First-principles data

| Formula | Space group | Case | Method | Remark | Q at fixed vacancy concentration [eV] |
|---|---|---|---|---|---|
| cubic ScAl | Pm-3m | vacancy-mediated migration of Ta, substitutional on the Al site, paired with V_Al | r²SCAN | this method missed its lab check; the whole cell distorts, so it may depend on the cell's size; an upper bound | 3.05 |
| tetragonal Ru₂Al₃ | I4/mmm | vacancy-mediated migration of Zn, substitutional on the Al site, paired with V_Al | PBEsol on r²SCAN geometries | the same calculation in r2SCAN missed its lab check; an upper bound | 0.83 |
| hexagonal MoP | P-6m2 | vacancy-mediated migration of Fe, substitutional on the P site, paired with V_P | optB86b-vdW on r²SCAN geometries | the same calculation in r2SCAN missed its lab check; an upper bound | 1.81 |
| orthorhombic Mo₂C | Pbcn | vacancy-mediated migration of Os, replacing molybdenum, paired with a molybdenum vacancy, with a < c < b | RPBE on r²SCAN geometries | the same calculation in r2SCAN missed its lab check | 2.40 |
| NbSi2 | P6222 | Sb migration by the vacancy mechanism, on Si's site, paired with a vacancy of Si | RPBE on r²SCAN geometries | the same calculation in r2SCAN missed its lab check | 0.51 |
| orthorhombic NiSi | Pnma | vacancy-mediated migration of Rh, starting pair Rh_Si–V_Si, lowest pair with Rh at Ni's site, cell axes with b < a < c | PBEsol on r²SCAN geometries | the same calculation in r2SCAN missed its lab check; may not be converged with the cell's size; an upper bound | 0.55 |
| cubic Ni₃Si | Pm-3m | vacancy-mediated migration of Cr, substitutional on the Ni site, paired with V_Ni | optB86b-vdW on r²SCAN geometries | the same calculation in r2SCAN missed its lab check; an upper bound | 0.92 |
| hexagonal VN | P-6m2 | vacancy-mediated migration of K, on the V sublattice, in a pair with one V vacancy | PBEsol on r²SCAN geometries | the same calculation in r2SCAN missed its lab check; a structure wasn't relaxed in its final electronic state | 1.90 |